According to r2SCAN+rVV10, harmonic, BaLiSb [P63/mmc] (element: Ba) has a root-mean-square displacement of Ba along one axis at 298 K by r2SCAN of 0.112 Å.

According to r2SCAN, harmonic, Mg2BaP2 [I4/mmm] (element: Ba) has a root-mean-square displacement of Ba along one axis at 298 K by r2SCAN of 0.142 Å.